Simulation summary

Compound; Case; Method; Remark; Quadrupole coupling C_Q of ¹¹⁵In [MHz]
amorphous InGaZnO4 generated with a cooling rate of 3 K/ps; In atom (bonded to 5 O at 2.03 to 2.30 Å), defect-free quenched configuration #8; r2SCAN with semicore states; "such values missed their lab check, which had only other elements; a learned potential made the glass"; -289